Computed values

amorphous SiO2 with 4.1 OH per nm², reaction O-[C4H12NSi]* + HfCp(NMe2)3 → O-Hf(C5H5)(NMe2)2* + [C4H12NSi]NMe2 (HfCp(NMe2)3 = (cyclopentadienyl)tris(dimethylamido)hafnium) at a full inhibitor layer of bis(dimethylamino)dimethylsilane (bound by SiMe2(NMe2)2 + H* → SiC4H12N* + C2H7N; 2.1 per nm²), less one molecule per cell,, 1.45 nm² cell, gas at 10 Pa by transition-state theory on rev-vdW-DF2//r²SCAN+rVV10 (remark: not checked against measurements; one patch of a glass that a learned potential made; the reference layer relaxed to a lower form; the slab has a lower form; with estimated vibrations) -> lg(k/s⁻¹) for the reaction starting from the adsorbed state, 250 °C -9.3
OH-terminated amorphous Al$_{2}$O$_{3}$ (7.2 OH nm⁻²), reaction O-[C3H9Si]* + AlMe2(OiPr) → O-AlMe(OiPr)* + [C3H9Si]Me (AlMe2(OiPr) = isopropoxodimethylaluminium) at a full inhibitor layer of (dimethylamino)trimethylsilane (bound by SiMe3(NMe2) + H* → SiC3H9* + C2H7N; 2.7 per nm²), less one molecule per cell,, 1.11 nm² cell, gas at 10 Pa by transition-state theory on optB88-vdW//r²SCAN+rVV10 (remark: not checked against measurements; a higher saddle may lie on the way; one patch of a glass that a learned potential made; the slab has a lower form; with estimated vibrations) -> lg(k/s⁻¹) for the reaction starting from the adsorbed state, 250 °C -6.8
bare Ru(0001), reaction [C6H6N]* + AlMe3 → Me* + [C6H6N]AlMe2* (AlMe3 = trimethylaluminium) at a full inhibitor layer of aniline (bound by aniline → C6H6N* + ½ H2; 1.9 per nm²), 1.57 nm² cell, gas at 10 Pa by transition-state theory on rev-vdW-DF2//r²SCAN+rVV10 (remark: not checked against measurements; a higher saddle may lie on the way; from a constrained structure, not a true saddle; with estimated vibrations) -> lg(k/s⁻¹) for the reaction starting from the adsorbed state, 250 °C 9.6
OH-terminated amorphous HfO$_{2}$ (6.7 OH nm⁻²), reaction BCl3 → BCl2* + Cl*, 1.19 nm² cell, gas at 10 Pa by transition-state theory on ωB97M-V//r²SCAN+rVV10 (remark: r2SCAN+rVV10 missed its lab check on sticking probabilities; includes a surface proton's move; one patch of a glass that a learned potential made; other bonds change too) -> lg(k/s⁻¹) for the reaction starting from the adsorbed state, 250 °C 11.8
clean tungsten (110) surface, reaction SiMe2(nOct)(NMe2) → SiC11H26N* + CH3* (SiMe2(nOct)(NMe2) = (dimethylamino)dimethyl(octyl)silane), 1.48 nm² cell, gas at 10 Pa by transition-state theory on optB88-vdW//r²SCAN+rVV10 (remark: r2SCAN+rVV10 missed its lab check on sticking probabilities; crowded by its periodic images; with estimated vibrations) -> lg(k/s⁻¹) for the reaction starting from the adsorbed state, 250 °C 4.1
β-Si$_{3}$N$_{4}$(0001) surface with OH and NH densities of 6.0 and 6.0 nm⁻², respectively, reaction O-[C3H9Si]* + MoCl5 → O-MoCl4* + [C3H9Si]Cl at a full inhibitor layer of (dimethylamino)trimethylsilane (bound by SiMe3(NMe2) + H* → SiC3H9* + C2H7N; 2.0 per nm²), 1.50 nm² cell, gas at 10 Pa by transition-state theory on optB88-vdW//r²SCAN+rVV10 (remark: not checked against measurements; from a constrained structure, not a true saddle; the slab has a lower form; with estimated vibrations) -> lg(k/s⁻¹) for the reaction starting from the adsorbed state, 400 °C -3.0